RhNi2MnN (P4/mmm, No. 123) by r2SCAN → magnetisation μ0M 0.081 T, DOS spin polarization at EF -7 %
Eu3RbF10 (Fm-3m, No. 225) by r2SCAN → magnetisation μ0M 1.01 T